At the rev-vdW-DF2 level, the bond scission of adsorbed RuH(PF2)(PF3) that gives Ru(PF2)(PF3)* and H* on ruthenium (0001) (remark: this method missed its lab check) shows an activation barrier from the adsorbed reactant of 0.22 eV.
At the optB88-vdW//rev-vdW-DF2 level, the reaction Pt(MeCp)(CH3)3* → Pt(CH3)3* + (MeCp)* on Si-terminated PtSi(011) (axes b < a < c) (remark: the same calculation in rev-vdW-DF2 missed its lab check; further bonds break past the saddle) shows an activation barrier from the adsorbed reactant of 0.80 eV and an energy of the transition state relative to the gas-phase reactant of -0.31 eV.
At the optB88-vdW//rev-vdW-DF2 level, the surface reaction MoO2(NH3)Br(ads) → MoO2(NH2)Br(ads) + H(ads) on the Mo/N-terminated (001) plane of β-Mo2N (remark: the same calculation in rev-vdW-DF2 missed its lab check) shows an activation barrier from the adsorbed reactant of 0.57 eV.
According to r2SCAN+rVV10//rev-vdW-DF2, the surface reaction N2H4(ads) → 2 NH2(ads) on Mo(110) with 1.7 preadsorbed Cp ligands per nm² (surface cell area 1.75 nm²) (remark: the same calculation in rev-vdW-DF2 missed its lab check on clean surfaces' barriers) has an activation barrier from the adsorbed reactant of 0.33 eV and a reverse activation barrier from the separately adsorbed products of 3.28 eV.